Compound  Space group  Case  Theory  Result  experiment
Mn2Si  #194  -  r2SCAN  modulus of rigidity 82 GPa; Young modulus 210 GPa  -
tetragonal iron chromite  -  -  r²SCAN+U  modulus of rigidity 72 GPa; Young modulus 191 GPa  FeCr2O4 (chromite, spinel, Fd-3m): shear modulus = 104.9 GPa (single crystal, 298 K)
NiPt4  #87  -  r2SCAN  site magnetic moment (max.) 1.05 μ_B; magnetisation μ_0M 0.40 T; abs((N_↑ − N_↓)/(N_↑ + N_↓)) at E_F 43 %; min(E_non-FM) − E_FM 31.5 meV per magnetic atom  -
MnCoAl2  #225  NSP calculation  r2SCAN  ΔH_f -0.15 eV per atom  -